Calculated properties

Compound & Space group & System & Method & Remark & Result \\
\hline
aqueous conversion of [Ga(HS)(H2O)5]²⁺ (octahedral, singlet) to [Ga(HS)(H2O)4]²⁺ (trigonal bipyramidal, singlet) & - & balanced by liquid water; ligand, in any protonation state: sulfide & PBE0-D3(BJ)/SMD//B3LYP-D4 with no outer waters & not checked against measurements & standard Gibbs energy difference (products − reactants) at 25 °C 16.5 kJ/mol \\
HfO2(-111) (monoclinic, clean surface) & - & surface O atom (bonded to 2 Hf, and to Si of the adsorbate; 0.1 Å above the adsorbate-free surface's top heavy atom) beside reacted trisilylamine (split into SiH3 (on O) and H6NSi2 (on Hf)), adsorption density 0.76 nm⁻² & HSE06 ΔSCF on r2SCAN+rVV10 geometries & its lab check passed, but had no case like this; other products may be lower & binding energy E_b of the oxygen 1s level with respect to the vacuum level of the surface without adsorbates (calibrated to one measured line) 536.60 eV; O 1s binding energy shift relative to the substrate peak 1.11 eV \\
Mo(CO)6 adsorption on the bare alpha-quartz SiO2(0001) slab capped by siloxane bridges & - & undissociated, 0.70 molecules/nm² & r2SCAN+rVV10 & - & E_def(surface) 0.00 eV; adsorbate distortion energy 0.01 eV; interaction term of the adsorption energy, with adsorbate and surface in their deformed geometries -0.38 eV; nonlocal vdW term of the adsorption energy -0.32 eV \\
Co(CO)(NO) adsorbed on Co/Si-terminated CoSi2(110) & - & - & rev-vdW-DF2 & this method missed its lab check & formation energy referenced to solid Co and gas-phase CH4, H2O, NH3 and H2 3.04 eV \\
the gas-phase dissociative ionization e⁻ + RuMe(CO) → Ru(CO)⁺ + CH3 + 2 e⁻ & - & - & CCSD(T)//ωB97X-D3(BJ) & not checked against measurements; some of this molecule's thresholds have a large triples correction & thermochemical threshold at 0 K 9.91 eV \\
Al3Sc & #221 & free-standing [110] nanowire (d = 1.16 nm), wire stoichiometry Al27Sc9, 36 atoms in the 1D unit cell & DFT-r2SCAN & not checked against measurements & energy per atom relative to the bulk crystal at 0 K 0.578 eV atom⁻¹; (E − E_bulk)/A at 0 K (A the nominal surface area) 1.58 J/m^2 \\
Co substituting for Si at the coincidence interface of B20 CoSi(001) with Ti(0001) & - & one antisite atom per 1.15 nm², matched at 6:15 surface cells, rotated by 0°, Ti strained by 3.4% and -0.5% & DFT-r2SCAN & this method missed its lab check; an idealized interface, with no sites tried inside the Ti; the partner has distorted; a lower structure may exist; the host has moments that may be an artifact; the interface was relaxed in a higher electronic state; the conductor would break within itself first & Rice–Wang work-of-separation change per antisite atom with the antisite on the Ti fracture surface, negative if embrittling 1.75 eV; change in the work of separation per area (antisite atom on the Ti fracture surface) 0.24 J/m² \\
In2O3 in the amorphous state & - & In atom (bonded to 4 O; 3.83 Å from the defect) at interstitial H (charge -1; as H on metal; nearest metals In at 1.8 Å, In at 2.0 Å, In at 2.5 Å, In at 3.3 Å and In at 3.7 Å) & DFT-r2SCAN & such values missed their lab check, which had only other elements; a learned potential made the glass; usually not the lowest form at this charge & C_Q (e²qQ/h) of ¹¹⁵In -275 MHz; EFG tensor asymmetry 0.83 \\
amorphous InGaZnO4 of low density (5.53 g/cm³) & - & In atom (bonded to 6 O; 2.95 Å from the defect) at an O vacancy holding two H (charge +2; as one H on metal and a hydroxyl; the missing O was bonded to 3 In and 1 Ga; nearest metals Ga at 1.9 Å, In at 2.3 Å, In at 2.4 Å, In at 2.6 Å and In at 3.5 Å) & LAK on r2SCAN geometries & such values missed their lab check, which had only other elements; a learned potential made the glass; includes a lasting rearrangement of the glass & C_Q (e²qQ/h) of ¹¹⁵In -80 MHz \\
HCOOH adsorbed on the clean Rh(111) surface & - & coverage 1.01 per nm², reacted: split into CHO2 (on Rh) and H (on Rh), 1 C-H bond opened & vdW-DF2 & the same calculation in r2SCAN+rVV10 missed its lab check; other products may be lower & reaction energy for chemisorption from the gas, with reaction at the surface (negative = exothermic) -0.51 eV \\
an adatom of Bi on free-standing monolayer 1T-SnS2 & - & - & r2SCAN+rVV10 & depends on the cell's size; not checked against measurements & neutral defect formation energy relative to bulk Bi 1.63 eV \\
solid Ti(C5H5)2Cl2 & - & molecular crystal, space group P-1, 4 formula units per primitive cell, hypothetical packing copied from the Zr analogue & rev-vdW-DF2 & this method missed its lab check on differences between like compounds; this functional's sublimation energies depend on the pseudopotentials & ΔE_sub (static, no vibrations) 118.3 kJ/mol; latent heat of sublimation at 298 K 113.2 kJ/mol; E_coh (relative to isolated molecules at the in-crystal geometry) 121.9 kJ/mol; single-molecule energy change on optimisation in vacuo from the solid-state geometry -3.6 kJ/mol \\
aqueous equilibrium [CrO3F]⁻ + HF ⇌ [CrO2F2(OH)]⁻ & - & - & ωB97M-V/SMD//B3LYP-D4 with 12 explicit outer waters & not checked against measurements, and ωB97M-V/SMD's mean absolute error on binding constants is 1.8 log units & common logarithm of the reaction equilibrium constant at 25 °C -12.1; standard Gibbs energy of reaction (Δ_rG°) at 25 °C 69.2 kJ/mol \\
RuOF* → RuO* + F* on Ru(0001) precovered with 5.9 N/nm² & - & 1.02 nm² surface supercell & rev-vdW-DF2 & this method puts whole depositions too far uphill & reaction energy with each species adsorbed separately -0.21 eV \\
SiH3SiH⁺ + H + 2e⁻ channel in electron ionization of gaseous Si2H5 & - & - & r2SCAN-D4//ωB97X-D3(BJ) & not checked against measurements & thermochemical threshold at 0 K 11.38 eV \\
O vacancy with added Cl near the interface of orthorhombic Hf0.5Zr0.5O2(100) on amorphous SiO2 & - & 0.3 Å from interface 1, on the orthorhombic Hf0.5Zr0.5O2 side & HISS & one site in one model; a metastable level in HSE06; includes a wider rearrangement of the stack; the same calculation in HSE06 missed its lab check & Fermi energy, from the orthorhombic Hf0.5Zr0.5O2 VBM, at which charge states +3 and +2 are equally stable 1.61 eV; Fermi energy, from the orthorhombic Hf0.5Zr0.5O2 VBM, at which charge states +2 and +1 are equally stable 1.13 eV; Fermi energy, from the orthorhombic Hf0.5Zr0.5O2 VBM, at which charge states +1 and 0 are equally stable 5.84 eV; Fermi energy, from the orthorhombic Hf0.5Zr0.5O2 VBM, at which charge states 0 and -1 are equally stable 4.74 eV \\
TiSi2 & Fddd & (111) surface, outer planes as cut: Ti/Si/Si/Si at depths of 0.0/0.3/1.3/1.5 Å, axes: 4.8 × 8.3 × 8.5 Å & RPBE//rev-vdW-DF2 & not checked against measurements & surface energy 1.98 J/m^2 \\
NF3 adsorbed on bare Pt(111) & - & coverage 0.94 per nm², intact & r2SCAN+rVV10 & at best metastable, as a reacted form is lower in r2SCAN+rVV10 & E_def(surface) 0.04 eV; adsorbate distortion energy 0.00 eV; interaction term of the adsorption energy, with adsorbate and surface in their deformed geometries -0.38 eV; nonlocal vdW term of the adsorption energy -0.27 eV; change in zero-point energy upon adsorption 0.02 eV; highest harmonic vibrational frequency of the adsorbate 925 1/cm \\
gas-phase reaction RuF5 + NH3 → RuF4(NH2) + HF & - & - & PBE0-D3(BJ) & not checked against measurements & ΔH_rxn at 298 K -79.1 kJ/mol; molar reaction entropy Δ_rS_m at 298 K and 1 bar -18 J/(mol K) \\
Mg at the symmetric Σ11 (113)[1-10] tilt GB in face-centered cubic Cu & - & areal solute density 1.18 atoms/nm² & DFT-r2SCAN & this method missed its lab check & ΔE_seg of the lowest-energy segregation site vs. the most stable bulk Cu site (negative = favourable) -0.24 eV \\
L12 YIn3 & - & cell and coordinates from the r²SCAN meta-GGA & r2SCAN+SOC & - & ballistic conductance per unit area across the (001) plane 0.657 ×10¹⁵ S/m²; ballistic conductance per unit area across the (110) plane 0.657 ×10¹⁵ S/m²; ballistic conductance per unit area across the (111) plane 0.646 ×10¹⁵ S/m² \\
amorphous Si3N4 with 4.3 NH2 and 4.3 NH per nm² & - & reaction [C3H4F3S]* + MoO2Cl2 → Cl* + [C3H4F3S]MoO2Cl at a full inhibitor layer of CF3C2H4SH (bound by CF3C2H4SH + NH2* → C3H4SF3* + NH3; 3.4 per nm²), less one molecule per cell,, 1.16 nm² cell, gas at 10 Pa & transition-state theory on r2SCAN+rVV10 & not checked against measurements; a higher saddle may lie on the way; a lower path may exist; an unconfirmed saddle; its edge-sharing tetrahedra may be unusually reactive; one patch of a glass that a learned potential made; the reference layer relaxed to a lower form; the slab has a lower form; with estimated vibrations & log10 of the prefactor of the reaction from the adsorbed state in s⁻¹ at 400 °C 13.2; log10 of the forward rate constant from the adsorbed state (s⁻¹) at 400 °C 0.9 \\
the reaction SiH3N(CH3)2* → SiH2N(CH3)2* + H* on Ni/Si-terminated NiSi(111) precovered with 2.6 Si per nm² & - & 1.16 nm² cell & rev-vdW-DF2 & this method missed its lab check on clean surfaces' barriers; the saddle is mainly another motion than the bond's breaking & barrier height from the adsorbed reactant to the transition state 0.40 eV; E_a,app (from the gas-phase reactant) -0.50 eV \\
TiN & #225 & vacancy-assisted copper migration, Ti-substitutional, in a pair with V_Ti, rich limits at Δμ_i = 0 or zero vacancy formation energy, whichever is reached first, without other compounds & PBEsol on r2SCAN geometries & the same calculation in r2SCAN missed its lab check; diffusion in real samples may be far faster & activation energy of diffusion with equilibrium vacancies, Ti-rich 5.56 eV; activation energy of diffusion with equilibrium vacancies, N-rich 3.02 eV \\